{"formula": "monoclinic NbCo3O8", "sg": "Cc", "xc": "r²SCAN+U", "bulk over shear modulus": 2.04, "longitudinal sound speed [km/s]": 6.65, "transverse sound speed [km/s]": 3.62, "mean sound speed [km/s]": 4.04, "Debye temperature [K]": 551, "minimum lattice thermal conductivity [W/(m K)]": 1.6}
{"formula": "tetragonal Mo4WTa5", "sg": "P4/mmm", "xc": "DFT-r2SCAN", "electrons per atom (filled shells, Ta 5d)": 3.9, "band centre from the Fermi level (filled shells, Ta 5d) [eV]": -2.05, "electrons per atom (filled shells, W 5d)": 5.0, "band centre from the Fermi level (filled shells, W 5d) [eV]": -2.06, "electrons per atom (filled shells, Mo 4d)": 5.3, "band centre from the Fermi level (filled shells, Mo 4d) [eV]": -1.95}
{"formula": "tetragonal Cd2OSe", "sg": "I-42d", "xc": "DFT-r2SCAN", "field gradient Vzz (Se) [×10²¹ V/m²]": -6.78, "field gradient's asymmetry (Se)": 0.00}
{"formula": "tetragonal AlTiRu2", "sg": "P4/mmm", "xc": "DFT-r2SCAN", "absorption of a small sphere in water (400 to 700 nm) [μm²/μm³]": 7.2, "absorption of a small sphere in water (700 to 1350 nm) [μm²/μm³]": 7.4}
{"formula": "Ti4Fe3Pd", "sg": "P4/mmm", "xc": "DFT-r2SCAN", "plasma frequency [eV]": 4.84, "rms Fermi velocity [×10⁵ m/s]": 4.46, "resistivity times mean free path [×10⁻¹⁶ Ω m²]": 10.5, "lowest plasma frequency [eV]": 4.78, "highest plasma frequency [eV]": 4.97, "resistivity times mean free path along best axis [×10⁻¹⁶ Ω m²]": 9.50}
{"formula": "rhombohedral Sc7PdBr12", "sg": "R-3", "xc": "r²SCAN+rVV10", "net moment [μB/atom]": 0.05}
{"formula": "monoclinic bismuth diselenide", "sg": "C2/m", "xc": "r²SCAN+rVV10", "mean electron mass [m_e]": 0.26}
{"formula": "orthorhombic Mo15W", "sg": "Cmmm", "xc": "DFT-r2SCAN", "volume [Å³/atom]": 15.7}
{"formula": "tetragonal Al3Ni4V", "sg": "P4/mmm", "xc": "DFT-r2SCAN", "remark": "metallic, and in good metals electrons carry most of the heat", "bulk over shear modulus": 2.32, "longitudinal sound speed [km/s]": 6.67, "transverse sound speed [km/s]": 3.49, "mean sound speed [km/s]": 3.90, "Debye temperature [K]": 509, "minimum lattice thermal conductivity [W/(m K)]": 1.5}
{"formula": "monoclinic ZrTeS", "sg": "Pm", "xc": "r²SCAN+rVV10", "reflectance (450 nm) [%]": 34, "reflectance (550 nm) [%]": 38, "reflectance (633 nm) [%]": 36, "reflectance (650 nm) [%]": 37}
{"formula": "cubic FeNiSr2O6", "sg": "Fm-3m", "xc": "r²SCAN+U", "elastic constant (C11) [GPa]": 260, "elastic constant (C12) [GPa]": 89.4, "elastic constant (C44) [GPa]": 93.7}
{"formula": "tetragonal InCu2La2", "sg": "P4/mbm", "xc": "DFT-r2SCAN", "plasma frequency [eV]": 3.30, "rms Fermi velocity [×10⁵ m/s]": 3.81, "resistivity times mean free path [×10⁻¹⁶ Ω m²]": 18.3, "lowest plasma frequency [eV]": 2.96, "highest plasma frequency [eV]": 3.89, "resistivity times mean free path along best axis [×10⁻¹⁶ Ω m²]": 13.8}
{"formula": "monoclinic NpSr2RbO6", "sg": "P2_1/c", "xc": "r²SCAN shifted to the HSE06 gap + SOC", "refractive index at 589 nm (along b)": 1.93, "refractive index at 589 nm (nearly perpendicular to the ab plane)": 1.94, "refractive index at 589 nm (at 9° from a)": 1.97}
{"formula": "tetragonal Rh2MgSc3", "sg": "P4/mmm", "xc": "DFT-r2SCAN", "wavelength (dip in reflectance) [nm]": 420, "reflectance (dip in reflectance) [%]": 33}
{"formula": "orthorhombic stannous carbonate", "sg": "Pnma", "xc": "r²SCAN+rVV10", "remark": "elastically unstable", "elastic constant (C11) [GPa]": 36.2, "elastic constant (C12) [GPa]": 1.4, "elastic constant (C13) [GPa]": 9.8, "elastic constant (C22) [GPa]": 109, "elastic constant (C23) [GPa]": 19.3, "elastic constant (C33) [GPa]": 34.4}
{"formula": "orthorhombic Mo6W5V", "sg": "Immm", "xc": "DFT-r2SCAN", "resistivity times mean free path along worst axis [×10⁻¹⁶ Ω m²]": 9.36}